| Formula | Space group | System | Functional | Remark | Formation energy [eV] |
|---|---|---|---|---|---|
| Hf₂N₂O | I4/mmm, no. 139 | Nᵢ⁰, 25-atom cell, from the pure elements | DFT-PBE | doubtful: it includes the strain energy of another functional's geometry | 2.66 |